First-principles data

formula	functional	result
F_S–V_S complex with both defects in the same S plane of free-standing monolayer 2H-MoS2	r²SCAN+rVV10	charge state with the lowest formation energy at midgap E_F 0.00 e
single O atom adsorbed on a free-standing 2H-WSe2 monolayer at +2% biaxial strain	HSE06 hybrid DFT	charge state with the lowest formation energy at midgap E_F 0.00 e; only stable defect charge 0.00 e
Nb_W in free-standing monolayer 2H-WS2 under 2% biaxial compressive strain	HSE06 hybrid DFT	charge state with the lowest formation energy at midgap E_F -1 e; upper end of the range of stable charges 0.00 e; most negative thermodynamically stable charge -1 e